Computed values

Formula & Method & Result \\
\hline
4-fold vacancy next to a single Al atom in polar HfO$_{2}$ (Δμ(O) = −1 eV) & HSE06 & first-electron lattice relaxation energy E$_{rel}$ 1.29 eV; U_eff 0.208 eV \\
lone Ge in ZrO2 at Δμ(O) = −2 eV & HSE06 & first-electron lattice relaxation energy E$_{rel}$ 1.75 eV; vertical excitation energy of the first trapped electron to the conduction band edge 2.93 eV; U_eff -0.577 eV; binding energy 0.000 eV \\